r2SCAN predicts that Si₂BAs (I-42d) has a Vzz(Si) of -7.20 ×10²¹ V/m², a η of the EFG at Si of 0.55, a Vzz(B) of 0.051 ×10²¹ V/m², a η of the EFG at B of 0.00, a modulus of the boron nuclear quadrupole coupling e²Qq/h of 0.050 MHz and a highest nuclear quadrupole resonance frequency of boron of 0.025 MHz.

r2SCAN gives Rb₂KAlH₆ (Fm-3m) an atomic volume of 16.0 Å³/atom.

r2SCAN predicts that Mg6ZnIn (P4/mmm) (remark: metallic, and in good metals electrons carry most of the heat) has a B/G of 2.05, a longitudinal wave speed cL of 4.82 km s⁻¹, a shear sound velocity of 2.62 km s⁻¹, a mean sound speed of 2.92 km s⁻¹, a θD of 315 K and a minimum lattice thermal conductivity of 0.74 W m-1 K-1.

r2SCAN gives BaCuSeF (P4/nmm) a mean Bader charge on barium atoms of 1.57 e, a mean Bader charge on copper atoms of 0.35 e, a mean Bader charge on selenium atoms of -1.06 e and a mean Bader charge on fluorine atoms of -0.85 e.

r2SCAN gives Cu₂MnSnSe₂S₂ (C2) an electron effective mass for density of states calculations of 0.15 mₑ, a Nc at 300 K of 1.5e+18 per cm³, a spacing of the two lowest conduction bands in the spin channel of the CBM of 1.16 eV, a valence-band hole effective mass of 1.1 mₑ, a hole DOS mass mdh of 1.7 mₑ and a NV (300 K) of 5.5e+19 per cm³.

r2SCAN gives titanium monosilicide (TiSi) (Cmcm) a bulk modulus K of 155 GPa.

r2SCAN predicts that Ba₂Ir₂Al₃ (C2/m) has a mean Bader charge on barium atoms of 1.11 e, a mean Bader charge on iridium atoms of -3.24 e and a mean Bader charge on aluminum atoms of 1.42 e.

r²SCAN+rVV10 predicts that CuI2Cl (P21/m) has an electron effective mass m* of 2.00 mₑ.

r²SCAN+U predicts that Pr₂Cu₂O₅ (Pbam) has a heat of formation of -2.38 eV per atom.

r2SCAN predicts that CaLaZn₂ (Fm-3m) has a Fermi-level density of states of 0.75 per eV per atom.

When ScAlO3 (GdFeO3-type perovskite, Pnma) is measured, the bulk modulus is 218 GPa (isothermal, from high-pressure compression). r2SCAN predicts that scandium orthoaluminate (ScAlO₃) (R-3) has a pressure derivative of the band gap of 14.4 meV/GPa, a theoretical volume deformation potential of the band gap aV of -3.10 eV, a theoretical direct-gap volume deformation potential aV of -3.13 eV and a modulus of hydrostatic compression of 216 GPa.

r2SCAN predicts that TaNb₂C₂ (R-3m) has an elastic tensor component C11 of 498 GPa, an elastic tensor component C12 of 119 GPa, an elastic tensor component C13 of 170 GPa, an elastic tensor component C33 of 464 GPa, an elastic tensor component C44 of 123 GPa and an elastic tensor component C14 of -37.3 GPa.

r²SCAN+rVV10 predicts that Ba3PdP (P21/c) has an occupation n_5p per Ba atom of 6.0, an occupied Ba 5p band center relative to the Fermi level of -14.10 eV, an occupation n_4d per Pd atom of 9.7, an occupied Pd 4d band center relative to the Fermi level of -2.72 eV, an occupation n_3p per P atom of 4.9 and an occupied P 3p band center relative to the Fermi level of -1.93 eV.

r2SCAN gives Y5Ag (P4/mmm) a Drude plasma energy ħΩ_p of 2.90 eV, a Fermi-surface rms average of vF of 3.23 ×10⁵ m/s, a ρ0 × λ of 20.1 ×10⁻¹⁶ Ω m², an ωp,min of 1.47 eV, an ωp,max of 3.39 eV and a resistivity × MFP along the best axis of 14.8 ×10⁻¹⁶ Ω m².

r²SCAN+U+rVV10 gives CoI2·2H2O (P-1) an electron effective mass m* of 22.00 mₑ.

r2SCAN gives CsBC3ClF9 (P213) a modulus of the chlorine nuclear quadrupole coupling e²Qq/h of 42.4 MHz and a highest nuclear quadrupole resonance frequency of chlorine of 21.2 MHz.

r²SCAN+rVV10 gives KNaGe₂Br₆ (C2/c) an occupation n_3p per K atom of 6.0, a K 3p-band center vs. VBM (occupied states) of -13.16 eV, an occupation n_4s per Ge atom of 1.9, a Ge 4s-band center vs. VBM (occupied states) of -6.17 eV, an occupation n_4p per Ge atom of 1.8 and an occupation n_4p per Br atom of 5.4.

r2SCAN gives Pd4In3Sn (Im-3m) a theoretical band gap including spin-orbit coupling of 0.00 eV.

HSE06 predicts that Cs2LiPa2Se6 (C2/m) has a theoretical lowest direct bandgap of 1.07 eV.

r²SCAN+rVV10 shifted to the HSE06 gap predicts that BaSr₂Bi₂ (P-3m1) has a long-wavelength limit of the optical refractive index n∞ of 2.93, a high-frequency dielectric constant of 8.56, a n(589 nm) of 4.08, a birefringence in the long-wavelength limit of 0.076, a birefringence value (Δn) at λ = 589 nm of 0.090 and a threshold energy for direct absorption of 1 per micrometer of 1.59 eV.

r2SCAN gives Rh₂TaSi (Cmcm) a product of resistivity and electron mean free path along the least favourable axis of 22.7 ×10⁻¹⁶ Ω m².

r2SCAN gives CaRuRhSi₂ (I-4m2) a L* of 75, a color coordinate a* of 2, a CIELAB b* of 5 and a chroma C* of 6.

r2SCAN predicts that YbFeGe (C2/m) has a Vzz(Fe) of 4.54 ×10²¹ V/m², a η of the EFG at Fe of 0.66, a Vzz(Ge) of 9.54 ×10²¹ V/m², a η of the EFG at Ge of 0.17, a modulus of the germanium nuclear quadrupole coupling e²Qq/h of 45.2 MHz and a highest nuclear quadrupole resonance frequency of germanium of 7.51 MHz.

r²SCAN shifted to the HSE06 gap predicts that monoclinic Rb₂KInF₆ has a long-wavelength limit of the optical refractive index n∞ of 1.42, a high-frequency dielectric constant of 2.03, a n(589 nm) of 1.43, a birefringence in the long-wavelength limit of 0.001, a birefringence value (Δn) at λ = 589 nm of 0.001 and an Abbe no. of 93.